Computed values

r2SCAN meta-GGA predicts that YSb7 (space group Cm) (middle pair) has an interaction energy of the pair (negative for attraction) of -0.474 eV.